First-principles data

O interstitial in amorphous In-Zn-O (In:Zn = 1:1), at a site where it rests at charge 0 as a peroxide ion, with O bonded to Zn at 2.04 Å, In at 2.21 Å, Zn at 2.27 Å, and O bonded to Zn at 2.07 Å, In at 2.17 Å, Zn at 2.28 Å, Fermi level at the conduction band minimum, against ½O2 / HSE06 (remark: a learned potential made the glass; not checked against measurements, and a related check on crystals missed; a single hole may be bound too weakly; one site in one model) / formation energy of the defect in the -1 charge state: 0.37 eV
bare monoclinic HfO2(-111), one impact of a neutral 25 eV H atom, incident along the normal, on a line that passes 0.80 Å from O 1.2 Å below the top and 1.59 Å from Hf 1.2 Å below the top, slab at 0 K, at the moment of the greatest force on the projectile / r2SCAN (remark: not checked against measurements; one trajectory, not a mean) / E_pot relative to the resting slab plus the isolated projectile: 8.74 eV